formula	symmetry	case	method	remark	result
Sr$_2$MgN$_2$(101) slab	Ibam, No. 72	Sr termination above N	r²SCAN	-	outer atoms move out from slab middle (Sr) -0.16 Å
CuV$_3$O$_8$(10-2) slab	P-1, No. 2	O termination above O	r²SCAN	-	outer atoms move out from slab middle (O) 0.04 Å
Rb$_2$CuBr$_3$(100) slab	Pnma, No. 62	Rb termination above Br and Br	r²SCAN+rVV10	-	outer atoms move out from slab middle (Rb) -0.28 Å
Hf$_3$Pd$_4$P$_3$(001) slab	Pnma, No. 62	Pd termination above Pd$_2$P	r²SCAN	-	outer atoms move out from slab middle (Pd) -0.24 Å
Zn2TiO4	P4322	(100) surface, ending in half a plane of Zn over 2 O	r²SCAN	-	outer atoms move out from slab middle (Zn) -0.28 Å
C20H28CoNa2O26	P-1	(110) surface, ending in HO3 over CH5O	r²SCAN+U+rVV10	-	outer atoms move out from slab middle (H) -0.09 Å
HfFeRhGa	F-43m	(110) surface, ending in HfFeRhGa over HfFeRhGa	r²SCAN	-	outer atoms move out from slab middle (Hf) 0.03 Å; outer atoms move out from slab middle (Fe) 0.05 Å; outer atoms move out from slab middle (Rh) -0.06 Å; outer atoms move out from slab middle (Ga) 0.05 Å
Ba$_2$Ge$_2$Te$_5$(010) slab	Pna2$_1$, No. 33	Te termination above Ge, Te, Ba, Ba and Te	r²SCAN+rVV10	-	outer atoms move out from slab middle (Te) -0.01 Å
NbSi	Cmcm	(001) surface, ending in NbSi over NbSi	r²SCAN	-	outer atoms move out from slab middle (Nb) -0.28 Å; outer atoms move out from slab middle (Si) 0.18 Å
Mn2Al3	P4132	(111) surface, ending in half a plane of Al over 3 Al and 3 Mn	r²SCAN	-	outer atoms move out from slab middle (Al) -0.11 Å
schafarzikite-type MnSb$_2$O$_4$(100) slab	-	SbO$_2$ termination above Sb	r²SCAN+U	-	outer atoms move out from slab middle (O) 0.33 Å; outer atoms move out from slab middle (Sb) 0.28 Å
L21 CuAuZn$_2$(110) slab	-	CuAuZn$_2$ termination above CuAuZn$_2$	r²SCAN	-	outer atoms move out from slab middle (Cu) -0.11 Å; outer atoms move out from slab middle (Au) 0.00 Å; outer atoms move out from slab middle (Zn) 0.11 Å
ordered Hf$_{0.2}$Zr$_{0.8}$C(110) slab	I4/mmm, No. 139	HfZr$_4$C$_5$ termination above HfZr$_4$C$_5$	r²SCAN	-	outer atoms move out from slab middle (Hf) -0.13 Å; outer atoms move out from slab middle (Zr) -0.07 Å; outer atoms move out from slab middle (C) -0.02 Å
tetragonal zirconium oxysulfide(101) slab	-	S termination above O	r²SCAN	-	outer atoms move out from slab middle (S) 0.04 Å
Ba2CoO4	Pnma	(100) surface, ending in O (out of BaO) over Ba (out of BaO) and Ba	r²SCAN+U	-	outer atoms move out from slab middle (O) -0.39 Å
TbRh2Si2 (terbium rhodium silicide)	I4/mmm, #139	(001)-oriented surface, terminated by half a plane of Tb, with Si beneath	r²SCAN	-	outer atoms move out from slab middle (Tb) -0.37 Å
La5Nb2O12	C2/m	(100) surface, ending in 2 La over 4 O	r²SCAN	The ionisation energy lies outside the usual range, so it may be wrong	outer atoms move out from slab middle (La) -0.24 Å
Sc$_4$SeS$_2$(10-17) slab	R-3m, No. 166	Sc termination above S	r²SCAN	-	outer atoms move out from slab middle (Sc) -0.35 Å
C$_8$H$_{40}$N$_4$O$_{16}$P$_4$(010) slab	P2$_1$/c, No. 14	H termination above H, CH (out of CH$_3$), O (out of PO), H (out of H$_2$N), O, HN (out of H$_2$N), P (out of PO), 2 H (out of CH$_3$), CHO and O	r²SCAN+rVV10	-	outer atoms move out from slab middle (H) -0.03 Å
CaIr$_2$Ge$_2$(101) slab	I4/mmm, No. 139	Ge termination above Ir	r²SCAN	-	outer atoms move out from slab middle (Ge) 0.29 Å
CaPd$_5$P$_2$(103) slab	Immm, No. 71	P termination above 2 Pd	r²SCAN	-	outer atoms move out from slab middle (P) -0.02 Å
Zr$_6$N(10-11) slab	P-31m, No. 162	Zr termination above Zr, Zr and N	r²SCAN	-	outer atoms move out from slab middle (Zr) -0.30 Å
ZrP2S7	Fddd	(100) surface, ending in S over S and S	r²SCAN+rVV10	-	outer atoms move out from slab middle (S) -0.29 Å
BaMn3(P2O7)2	P21/c	(010) surface, ending in O (out of MnO3) over PO, O, MnO2 (out of MnO3) and O	r²SCAN+U	-	outer atoms move out from slab middle (O) 0.16 Å
ZnBeSe$_2$(100) slab	Pna2$_1$, No. 33	ZnBeSe$_2$ termination above ZnBeSe$_2$	r²SCAN	-	outer atoms move out from slab middle (Se) 0.14 Å; outer atoms move out from slab middle (Be) -0.54 Å; outer atoms move out from slab middle (Zn) -0.49 Å
CaCu$_2$Sn$_2$(010) slab	C2/m, No. 12	CaCu$_2$Sn$_2$ termination above CaCu$_2$Sn$_2$	r²SCAN	-	outer atoms move out from slab middle (Sn) 0.16 Å; outer atoms move out from slab middle (Cu) -0.07 Å; outer atoms move out from slab middle (Ca) -0.28 Å
DyCrB$_4$(010) slab	Pbam, No. 55	2 B termination above Dy	r²SCAN	-	outer atoms move out from slab middle (B) -0.12 Å
BaNi$_2$S$_4$(010) slab	P2$_1$/m, No. 11	a half layer of NiS$_2$ termination above BaNiS$_2$	r²SCAN	-	outer atoms move out from slab middle (S) 0.02 Å; outer atoms move out from slab middle (Ni) -0.36 Å
L12 Pd3Sn	Pm-3m	(110) surface, ending in half a plane of Pd over PdSn	r²SCAN	-	outer atoms move out from slab middle (Pd) -0.20 Å
ZrCr$_2$(001) slab	I4$_1$/amd, No. 141	a half layer of Cr termination above Zr	r²SCAN	-	outer atoms move out from slab middle (Cr) -0.12 Å
Na$_3$SbO$_3$(100) slab	I-43m, No. 217	Na termination above 2 Na	r²SCAN	-	outer atoms move out from slab middle (Na) -0.05 Å
CaMg3SiN4	I41/a	(110) surface, ending in Ca over Ca and N	r²SCAN	-	outer atoms move out from slab middle (Ca) 0.07 Å